First-principles data

We ran r²SCAN+rVV10 on Li1 Rb2 Se4 Ta1 (Fddd, No. 70) and found that its minimum Ta–Se interatomic distance is 2.40 Å, its minimum Li–Se interatomic distance is 2.51 Å and its minimum Rb–Se interatomic distance is 3.58 Å.
When Cu1 Ga2 Sc4 Zn1 (R-3m, No. 166) is calculated with DFT-r2SCAN, the minimum Sc–Cu interatomic distance is 2.82 Å, the minimum Sc–Ga interatomic distance is 2.84 Å and the minimum Sc–Zn interatomic distance is 2.89 Å.
We ran DFT-r2SCAN on P4 Si1 Sr3 (Pnma, No. 62) and found that its hole effective mass along the b axis is 0.29 mₑ, its mh* (∥ c) is 1.2 mₑ and its a-axis hole effective mass is 4.2 mₑ.
We ran r²SCAN+U on Ba5 Fe3 O15 W2 (C2/m, No. 12) and found that its mean atomic volume is 13.4 Å3/atom.
We ran r²SCAN+U on Gd3 Mo1 O7 (Pnma, No. 62) and found that its magnetization M is 0.73 Bohr magnetons per atom.
When Mo1 Ta3 (P21/m, No. 11) is calculated with DFT-r2SCAN, the reflectance at 450 nm is 51 %, the reflectance at 550 nm is 52 %, the reflectance at 633 nm is 53 % and the reflectance at 650 nm is 53 %.
When I2 K1 Tl1 (R-3m, No. 166) is calculated with r²SCAN+rVV10, the mean atomic volume is 42.7 Å3/atom.
When Mg2 Pd5 Te1 (Pbam, No. 55) is calculated with DFT-r2SCAN, the zz component of the Mg electric-field-gradient tensor in its principal axis system is -0.70 ×10²¹ V/m², the quadrupole asymmetry parameter for magnesium is 0.73, the Mg NQCC (absolute value) is 3.38 MHz, the frequency of the uppermost Mg NQR line is 0.933 MHz, the zz component of the Te electric-field-gradient tensor in its principal axis system is 8.48 ×10²¹ V/m² and the quadrupole asymmetry parameter for tellurium is 0.45.
When Cl6 In1 Na2 Sb1 (R3, No. 146) is calculated with r²SCAN+rVV10, the ab-plane hole mass is 1.4 mₑ and the mh* (∥ c) is 2.1 mₑ.
When Te2 Tl1 Y1 (R-3m, No. 166) is calculated with r²SCAN+rVV10, the average atomic basin volume of thallium from Bader analysis is 31.9 Å3, the average atomic basin volume of yttrium from Bader analysis is 16.6 Å3 and the average atomic basin volume of tellurium from Bader analysis is 44.0 Å3.
We ran DFT-r2SCAN on Ag6 Ca3 Ga5 (Pmmn, No. 59) and found that its avg. Bader charge (Ca) is 1.40 e, its avg. Bader charge (Ag) is -0.56 e and its avg. Bader charge (Ga) is -0.17 e.
When Ag4AuZn8 (Pmm2) is calculated with DFT-r2SCAN, the DOS at EF with SOC is 0.21 per eV per atom.
When Ca2CrZrO6 (P21/c) is calculated with r²SCAN+U, the distance to the convex hull is 43 meV/atom and the density is 4.53 g/cm³.
We ran r²SCAN+rVV10 on Ag3 Cl8 Cu1 (C2/m, No. 12) and found that its distance to the convex hull is 8 meV/atom, its crystal binding energy relative to isolated atoms is 2.64 eV per atom and its density is 3.98 g/cm³.
We ran r²SCAN+rVV10 on K3 Np3 Se8 Sn1 (R-3m, No. 166) and found that its magnetization M is 0.00 Bohr magnetons per atom.
We ran r²SCAN+rVV10 on As1 La1 Te1 (Pnma, No. 62) and found that its electron effective mass along the b axis is 0.20 mₑ, its electron effective mass along the a axis is 0.24 mₑ and its electron mass parallel to the c-axis is 0.30 mₑ.